Computed values

| Compound | Theory | Remark | Activation barrier from the adsorbed reactant [eV] |
|---|---|---|---|
| Mo(PF2)(PF3)2* fragmentation step giving Mo(PF3)2* + PF2* on an Mo(110) slab | r2SCAN+rVV10//rev-vdW-DF2 | the same calculation in rev-vdW-DF2 missed its lab check | 0.52 |